Calculated properties

Ga4PAs3 (space group I-42m), neutral P vacancy, 32-atom cell, from the pure elements / PBE / formation energy 3.05 eV